GeH₄N₂ [No. 15] by r²SCAN+rVV10 -> net moment 0.0 μB/atom
Ge₃I₅TeTl [No. 156] by optB86b-vdW -> volume 35 Å³/atom
MgOs₂Ta [No. 225] by r²SCAN -> resistivity at 300 K of a square wire 8 nm wide in r2SCAN 26.6 μΩ cm
I₆PbTl₄ [No. 128] by r²SCAN+rVV10 -> density 7.00 g/cm³, energy above competing phases 8 meV/atom, cohesive energy 2.66 eV/atom; vs expt.: I6PbTl4 (Pbam): density 6.7 g/cm³ (measured density)